Simulation summary

Formula  Space group  System  Functional  Result
lutetium hydride LuH2  I4/mmm, No. 139  neutral interstitial H, -2% biaxial strain in the (001) plane, 24-atom supercell  LAK  density of states within about 0.4 eV of the Fermi energy 0.156 states/eV per atom
In4AsSb2P  Pm, No. 6  -  DFT-PBE  enthalpy of formation -0.13 eV per atom